First-principles data

N12-SX gives the (11-20) Rb2HfF6 surface (P-3m1) (film 12.2 angstroms in thickness) an ionization potential of 9.67 eV.
HSE06 predicts that the (100) Ba2TiSe4 surface (I4/mmm) (film 4.9 angstroms in thickness) has an ionization potential of 4.93 eV.
mTASK predicts that the (0001) HoH3O3 surface (P6_3/m) (film 3.5 angstroms in thickness) has an ionization potential of 3.64 eV.
PBEsol gives the (010) SnGe5 surface (P2_1/m) (H-terminated 8.2 Å slab) an ionization potential of 4.41 eV.